Calculated properties

[DFT-r2SCAN] Fe3Pd in P4/mmm: theoretical energy band gap = 0.00 eV
[DFT-HSE06] HfO5Y2 in Cmcm: theoretical energy band gap = 5.79 eV
[DFT-r2SCAN] Hf2MgN4Ti in R-3m: net magnetic moment μ = 0.00 μ_B/atom
[r2SCAN+U+rVV10] F6K5MnO5TaZr in P4/nmm: cell volume per atom = 15.1 Å³/atom
[DFT-HSE06] GaMo4S4Se4 in F-43m: theoretical smallest direct band-gap energy E_g,dir = 0.99 eV
[r2SCAN+rVV10] Ge3W4S11 in P-3: splitting between the top two valence bands at the VBM = 0.70 eV, smallest separation ΔE_min to the next band for near-edge hole states = 0.43 eV, magnitude of the exchange splitting of the valence band edge = 0.00 eV
[HSE06 with independent particles] Ag2MgF8 in P4/mcc: constringence from HSE06 hybrid-functional bands = 14.2, HSE06 high-frequency dielectric constant in the independent-particle approximation = 3.02, linear absorption coefficient at a wavelength of 193 nm from HSE06 hybrid-functional bands = 76.46 per μm
[DFT-r2SCAN] As2Cd3Ga2P2S4Si2 in P2: ρ_calc = 4.25 g cm⁻³, energy above the lowest-energy combination of other phases = 29 meV per atom, atomization energy per atom = 3.38 eV atom⁻¹
[r2SCAN+rVV10] Br3Cd2Cl3K2Te4W2 in R3: ρ_calc = 5.55 g cm⁻³, energy above the lowest-energy combination of other phases = 60 meV per atom, atomization energy per atom = 3.46 eV atom⁻¹
[DFT-r2SCAN] OTa5Ti4 in Immm, (310) facet: surface energy per unit area = 2.14 J m⁻²
[HSE06 with spin-orbit coupling] AgBiC2O6 in R3m: E_g^dir − E_g (HSE06+SOC) = 0.26 eV, overall uniaxial spin fraction at the valence band maximum in HSE06 = 48 %, valley splitting Δ_v of the valence band edge at the HSE06 level = 0.000 meV, HSE06 Rashba fraction of the CBM spin texture = 0.00 %, Rashba character of the spin texture around the valence band maximum in HSE06 = 86 %
[DFT-HSE06] BiTaO4 in Pnna: high-frequency dielectric constant ε_∞ = 4.94, lowest optical phonon frequency at Γ = 37 cm⁻¹, maximum zone-center phonon frequency with LO-TO splitting = 916 cm⁻¹
[DFT-r2SCAN] Cu4GdMn in F-43m: cell volume per atom = 15.0 Å³/atom
[a symmetry test for piezoelectricity] Cs5Ta2Nb3O10F10 in I4/m: maximum electromechanical coupling coefficient k_t² = 0.0 %, maximum longitudinal piezoelectric strain coefficient = 0.0 pC/N, absolute c-axis piezoelectric strain coefficient d_33 = 0.0 pC/N, maximum longitudinal piezoelectric stress coefficient = 0.00 C/m2, largest transverse piezoelectric stress coefficient e31,f of a film clamped in plane = 0.00 C/m2, maximum longitudinal piezoelectric voltage coefficient = 0.0 mV m/N
[DFT-r2SCAN] MgNi4Th in F-43m: G = 53 GPa, elastic modulus (E) = 141 GPa
[DFT-r2SCAN] Pt2Ta in Immm, (010) facet: surface energy per unit area = 2.44 J m⁻²
[DFT-r2SCAN] Be2FeNi in P4/mmm, (110) facet: surface energy per unit area = 2.68 J m⁻²
[r2SCAN+rVV10] NaOSbSr2 in P4/mmm, (100) facet (remark: may be polar): surface energy per unit area = 0.93 J m⁻²
[DFT (LDA)] IrSnTh in P-62m: net magnetic moment μ = 0.00 μ_B/atom
[r2SCAN's bands fitted to HSE06's (with spin-orbit coupling)] Na2InAlSn4 in P21, temperature: 900, bands: hse06, carriers: electrons, doping: 19: band-gap energy of the bands employed, from HSE06 with spin-orbit coupling (SOC) = 0.58 eV
[DFT-HSE06] CsNdO2 in P6_3/mmc (remark: 4f levels left out): theoretical energy band gap = 4.25 eV
[DFT-PBEsol] MgN2V in R-3m: formation energy = -1.08 eV atom⁻¹
[r2SCAN+rVV10] Ge3P7Se3 in P21: G = 14 GPa, elastic modulus (E) = 36 GPa
[DFT-r2SCAN] ordered Hg0.5Cd0.5Te in R3m: G = 14 GPa, elastic modulus (E) = 37 GPa